The (111) surface plane of CuY2ErO6 in C2/m, #12 was studied in r²SCAN, where its γ_surf equals 0.92 J m-2.
The (011) surface plane of In14PdGe6S28 in P-1, #2 was studied in r²SCAN (remark: may be polar), where its γ_surf equals 0.19 J m-2.
Within r²SCAN, the (10-14) surface of Ra3Sn2Te6 in R-3c is found to have a γ_surf of 0.27 J m-2.
Within r²SCAN, the (20-23) surface plane of Re4HfY in P63mc, #186 is found to have a γ_surf of 2.86 J m-2.
The (101) surface plane of PaInRa2O6 in P4/mmm, #123 was studied in r²SCAN, where its γ_surf equals 1.18 J m-2.
The (310) surface plane of Cd4NiTi4 in I4/mmm, #139 was studied in r²SCAN, where its γ_surf equals 1.40 J m-2.
The (101) surface plane of Pt2Ir3Nb3 in P42/n, #86 was studied in r²SCAN, where its γ_surf equals 2.66 J m-2.
Within r²SCAN, the (110) surface plane of MoMgCa2O6 in P-1, #2 is found to have a γ_surf of 0.76 J m-2.
The (20-1) surface plane of As2Se2S in C2/m, #12 was studied in r2SCAN+rVV10, where its γ_surf equals 0.31 J m-2.
Within r2SCAN+rVV10, the (31-3) surface plane of Al3GaN4 in Cm, #8 is found to have a γ_surf of 2.57 J m-2.
The (110) surface plane of La3CTe in Pm-3m, #221 was studied in r2SCAN+rVV10, where its γ_surf equals 0.75 J m-2.
The (11-20) surface of Al14Sb17 in R3m was studied in r2SCAN+rVV10, where its γ_surf equals 0.67 J m-2.
The (0001) surface of MnFe2Co3 in P-3m1 was studied in r²SCAN, where its γ_surf equals 2.88 J m-2.
Within r²SCAN, the (011) surface plane of IrY2O6 in P21/c, #14 is found to have a γ_surf of 0.82 J m-2.
The (10-14) surface plane of Ta3AlAg3LaO12 in R-3c, #167 was studied in r²SCAN, where its γ_surf equals 0.90 J m-2.
Within r²SCAN, the (10-10) surface plane of Ac3AsSe3 in R3c, #161 is found to have a γ_surf of 0.78 J m-2.
Within GGA-PBEsol, the (001) surface plane of TiLuSi in P4/nmm, #129 is found to have a γ_surf of 1.07 J m-2.
Within r²SCAN, the (10-12) surface plane of LiSAF (LiSAF) is found to have a γ_surf of 0.61 J m-2.
Within r2SCAN+rVV10, the (101) surface plane of Cs12H11FS6Se4Te in Pm, #6 is found to have a γ_surf of 0.23 J m-2.
Within r²SCAN, the (11-2) surface of CaLaScHfO6 in P21 is found to have a γ_surf of 1.40 J m-2.
The (11-20) surface plane of Pb3As2S8 in R-3c, #167 was studied in r²SCAN, where its γ_surf equals 0.17 J m-2.
The (10-12) surface plane of Hf2GeN in P63/mmc, #194 was studied in r²SCAN, where its γ_surf equals 1.77 J m-2.
Within r²SCAN, the (100) surface plane of Ga3Fe7 in C2/m, #12 is found to have a γ_surf of 1.81 J m-2.
Within r²SCAN, the (41-50) surface of K2Zr3Pd9P7 in P-6 (remark: perhaps lowered by a distortion) is found to have a γ_surf of 1.00 J m-2.
Within r²SCAN, the (01-15) surface plane of Sc4N3 in R-3m, #166 is found to have a γ_surf of 1.58 J m-2.
Within r²SCAN, the (021) surface plane of Re6Hf2Y in Cmcm, #63 is found to have a γ_surf of 2.89 J m-2.
Within r²SCAN, the (10-10) surface of Ba4Ca8H21F3 in P321 is found to have a γ_surf of 0.47 J m-2.
Within r²SCAN, the (11-22) surface of MnGe in P63/mmc is found to have a γ_surf of 1.29 J m-2.
The (10-10) surface plane of Al3YC3 in P63/mmc, #194 was studied in r2SCAN+rVV10, where its γ_surf equals 1.99 J m-2.
Within r²SCAN, the (110) surface of Li3LaAs2 in Pmn21 is found to have a γ_surf of 0.63 J m-2.
The (10-14) surface plane of Ca7GeTe8F48 in R3m, #160 was studied in r²SCAN, where its γ_surf equals 0.34 J m-2.
Within r²SCAN, the (10-10) surface plane of Ba3BO3P in P63/mmc, #194 is found to have a γ_surf of 0.73 J m-2.